(0001) graphite surface, one impact of a neutral 14 eV Ar atom, incident at 45° from the normal, on a line that passes 1.90 Å from C at the top and 1.47 Å from C at the top, slab at 0 K, depths below the host's highest atom, negative above it / r2SCAN molecular dynamics (remark: one trajectory, not a mean) / nearest-neighbor distance of the projectile at t = 46.1 fs 2.17 angstrom / nearest-neighbor distance of the projectile at t = 58.3 fs 2.68 angstrom / nearest-neighbor distance of the projectile at t = 70.2 fs 2.92 angstrom / nearest-neighbor distance of the projectile at t = 82 fs 3.13 angstrom / nearest-neighbor distance of the projectile at t = 93.7 fs 3.51 angstrom / nearest-neighbor distance of the projectile at t = 105.5 fs 3.77 angstrom